At the LDA level, KAu$_3$Sn$_3$ (Pmmn) shows a formation energy of -0.27 eV per atom.
At the BEEF-vdW level, a neutral Ga vacancy (V$_{\mathrm{Ga}}$) in TaNiGa (F$\bar{4}$3m) (24-atom cell) shows a net spin moment of the cell of 1.031 μB and a largest spin moment on one atom of 0.129 μB.
According to HSE06, a neutral Ti vacancy (site 2 of 2) in Zr2Ti4MoN7 (P-1) (42-atom cell) has a density of states within about 0.4 eV of the Fermi level of 0.297 states/eV per atom.
At the TPSS level, PtPdSe3S (Cm) (remark: doubtful: it includes the strain energy of another functional's geometry) shows a formation energy of -0.24 eV per atom.
According to PBEsol+D3(BJ), NaAgIn$_2$Te$_4$ (I$\bar{4}$2m) (remark: doubtful: the gap is so narrow that the bands may be inverted) has a hole mass (harmonic mean over directions) of 0.153 m_e.
According to HSE06, a neutral Ge vacancy (V$_{\mathrm{Ge}}$) in BaMg$_4$Ge$_2$Si (P4/mmm) (32-atom cell) has a density of states within about 0.4 eV of the Fermi level of 0.115 states/eV per atom.
According to HSE06, a neutral Zn vacancy (V$_{\mathrm{Zn}}$) in ZnIn$_2$GeO$_6$ (C2/m) (40-atom cell, from the pure elements) (remark: doubtful: it includes the strain energy of another functional's geometry) has a formation energy of 7.14 eV.
According to MACE-MPA-0 (machine-learned potential), FeCoPd2AsP (I212121) has a transverse speed of sound in a polycrystal of 2.369 km/s and an elastic Debye temperature of 335.4 K.
At the DD-r²SCANH level, In substituting for Ge in ZrGeO4 (C2/c) (1 in 4) shows a calculated gap between filled and empty levels of 0.000 eV, a net spin moment of the cell of 1 μB and a largest spin moment on one atom of 0.177 μB.
At the PBEsol level, a neutral Ga vacancy (V$_{\mathrm{Ga}}$) (site 1 of 4) in Y$_2$AgGa$_9$ (P4/mmm) (24-atom cell) shows a mean outward shift of the defect site's first shell of neighbours of -0.083 Å and a largest shift of a host atom of 0.402 Å.
At the r²SCAN+SOC level, neutral interstitial Sn (Sn$_{\mathrm{i}}$) in BaCuSn (P$\bar{6}$m2) (24-atom cell) shows a density of states within about 0.4 eV of the Fermi level of 0.554 states/eV per atom.
According to PBE0, a Pb dopant on a Sn site (Pb$_{\mathrm{Sn}}$) in Na$_2$CdSnBr$_6$ (R3) (1 in 4) has a calculated widest gap near the Fermi level of 3.682 eV and a calculated gap between filled and empty levels of 3.682 eV.
According to HISS, the (100) surface of LuAgTe$_2$ (P$\bar{4}$2$_1$m) (6.9 Å film) has an electron affinity of 3.83 eV.
At the r²SCAN level, Pd substituting for Ni in Sc3NiZn2 (C2/m) (1 in 4) shows a substitution energy of -0.92 eV.
At the r²SCAN level, a neutral Rh interstitial in half-Heusler HfRhAs (F-43m) (24-atom cell) shows a net spin moment of the cell of 1.074 μB and a largest spin moment on one atom of 0.535 μB.
At the PBEsol level, the (11-20) surface of HfZrB4 (P6/mmm) (4.7 Å film) shows a calculated band gap of 0.00 eV.
At the r²SCAN level, the (001) surface of TiNb$_4$ (C2/m) (8.3 Å film) shows a calculated band gap of 0.00 eV.
At the r²SCAN level, LaYSi$_2$O$_7$ (C2) shows a shear modulus (Hill average) of 47.63 GPa, a Young's modulus (Hill average) of 127.5 GPa, a Poisson's ratio (Hill average) of 0.338, a longitudinal speed of sound in a polycrystal of 6.694 km/s, a transverse speed of sound in a polycrystal of 3.309 km/s and an elastic Debye temperature of 461.7 K.
According to r²SCAN+rVV10, a neutral Se vacancy (V$_{\mathrm{Se}}$) (site 1 of 5) in Ta$_2$Mo$_2$S$_3$Se$_5$ (P3m1) (48-atom cell) has a mean outward shift of the defect site's first shell of neighbours of -0.036 Å and a largest shift of a host atom of 0.041 Å.
At the r²SCAN+D3(BJ) level, the (11$\bar{2}$0) surface of FrRuF$_6$ (R$\bar{3}$m) (12.2 Å film) shows a magnetic moment of 0.38 μB per atom.
At the PBEsol level, a neutral Ba vacancy (V$_{\mathrm{Ba}}$) in Ba$_2$SrPd$_9$ (C2/m) (36-atom cell, from the pure elements) (remark: doubtful: it relaxed to a cell whose proportions differ from the given one's by over 8%) shows a formation energy of 3.05 eV.
According to r²SCAN, a neutral Cd vacancy (V$_{\mathrm{Cd}}$) (next to 4 S) in Cd$_3$S$_2$Te (P3m1) (24-atom cell, from the pure elements) (remark: doubtful) has a formation energy of 3.51 eV.
According to HSE06, Ba$_2$CaRuO$_6$ (Fm$\bar{3}$m) (remark: not the ground state; doubtful: the run may have ended in a false, metastable or unconverged electronic or spin state) has a density of states within about 0.2 eV of the Fermi level of 0.423 states/eV per atom.
According to HISS, the (110) surface of Sc$_2$CuSe (Cmcm) (10.8 Å film) has a work function of 3.01 eV.
At the r²SCAN level, a (10-10) film of Rb2LiCrI6 (about 14 Å thick (on the ordered crystal's own axes), with Cl for the outermost I) shows a magnetic moment of 0.30 μB per atom.
According to r²SCAN, Ti$_2$CuH$_2$ (I4/mmm) has a formation energy of -0.34 eV per atom.
At the HSE06 level, the (10$\bar{1}$0) surface of SrAgCu$_2$Sb$_2$ (P$\bar{3}$m1) (7.6 Å film) (remark: doubtful: it includes the strain energy of another functional's geometry) shows a surface energy of 0.71 J/m².
According to r²SCAN, BaZn$_2$O$_3$ (Immm) has a lattice constant a of 3.531 Å, a lattice constant b of 4.310 Å and a lattice constant c of 10.47 Å.
According to PET-OMAD-S (machine-learned potential), Y2ZrZn3 (P-3m1) has a formation energy of -0.30 eV per atom.
According to r²SCAN, a neutral Sn vacancy (V$_{\mathrm{Sn}}$) in Au$_3$InSnBi (R3) (24-atom cell, from the pure elements) (remark: doubtful: it includes the strain energy of another functional's geometry) has a formation energy of 0.55 eV.
According to PBEsol, a neutral N vacancy (V$_{\mathrm{N}}$) (site 5 of 6) in Zr$_4$TiNbN$_6$ (P3m1) (48-atom cell) has a density of states within about 0.4 eV of the Fermi level of 0.364 states/eV per atom.
At the PBEsol level, Al$_3$In$_5$O$_{12}$ (Imm2) (remark: doubtful: the cell and its end members may not have kept one structure) shows an energy of mixing from Al2O3 and In2O3 in the P63/mmc structure of 126.1 meV/atom.